{"compound": "cyclohexene adsorbed on bare Cu(111)", "system": "non-dissociative adsorption, θ = 1.14 nm⁻²", "method": "r²SCAN+rVV10", "shortest bond from adsorbate C to surface Cu [Å]": 2.51, "largest Δd(C-C) on adsorption [Å]": 0.022}